crystal, space group, system, theory, result
Co2PdSn4, R-3m, +1.5% biaxial strain in the (0001) plane, DFT-r2SCAN, volume 19.1 Å³/atom
AgAlS2 (silver aluminium sulfide), #115, external pressure of 1.5 GPa, DFT-r2SCAN, static dielectric constant 7.5
CaZr2Ir2, #139, under biaxial strain of -1.5% in the (001) plane, DFT-HSE06, lowest optical phonon at the zone centre (negative if imaginary) 103.2 cm⁻¹
Sc3Bi2, #166, -, DFT-PBEsol, elastic constant C33 99.38 GPa; elastic constant C44 34.93 GPa; Poisson's ratio (Hill average) 0.294; longitudinal speed of sound in a polycrystal 3.525 km/s; transverse speed of sound in a polycrystal 1.904 km/s; elastic Debye temperature 213.3 K
Mg3ZnO4, #25, under biaxial strain of +1.5% in the (001) plane, DFT-r2SCAN, volume 11.2 Å³/atom
ScZrTi2P2, #107, -, DFT-HSE06, density of states within about 0.2 eV of the Fermi level 0.502 states/eV per atom; shear modulus (Hill average) 92.94 GPa; Young's modulus (Hill average) 230.2 GPa; elastic constant C11 226.9 GPa; elastic constant C12 129.2 GPa; elastic constant C13 77.53 GPa
MgHgZnSe3, #156, under biaxial strain of -2% in the (11-20) plane, Hartree-Fock, volume 27.4 Å³/atom
GaAl3BAs5, #160, under biaxial strain of -2.25% in the (0001) plane, PET-OMat-S (machine-learned potential), "energy relative to the unstrained cell 11.02 meV/atom; mean in-plane stress, positive in tension -3.709 GPa"